Q: What does GFN1-xTB (tight binding) give for ordered WS₁.₂₅Se₀.₇₅ in P3m1 (remark: doubtful)?
A: The direction-averaged hole mass mh (harmonic mean) is 1.272 m_e.

Q: What does PBE+D3(BJ) give for VOF₃ in P2₁/c (+0.75% biaxial strain in the (010) plane) (remark: doubtful)?
A: The direction-averaged hole mass mh (harmonic mean) is 6.364 m_e.

Q: What does PBEsol give for SnGe2Si3N8 in C2 (-1% biaxial strain in the (001) plane) (remark: doubtful)?
A: The direction-averaged hole mass mh (harmonic mean) is 1.299 m_e.

Task: estimate the GLLB-SC result for SnF₂Br₂ in Cmmm (+2.4% biaxial strain in the (010) plane, other dimensions held) (remark: doubtful).
Answer: direction-averaged hole mass mh (harmonic mean) 4.189 m_e

Task: estimate the PBE+D3(BJ) result for ordered HfS₀.₅Se₁.₅ in P3m1 (remark: doubtful: the gap is so narrow that the bands may be inverted).
Answer: direction-averaged hole mass mh (harmonic mean) 0.250 m_e

Q: What does r2SCAN give for ordered InGa₀.₅Al₀.₅O₃ in Cm?
A: The direction-averaged hole mass mh (harmonic mean) is 2.268 m_e.

Q: What does r2SCAN+D3(BJ) give for ordered Sn₀.₅Ge₀.₅S₀.₅Se₁.₅ in P3m1?
A: The direction-averaged hole mass mh (harmonic mean) is 0.436 m_e.

Q: What does r2SCAN give for In2AuCl3 in P-3m1?
A: The direction-averaged hole mass mh (harmonic mean) is 0.591 m_e.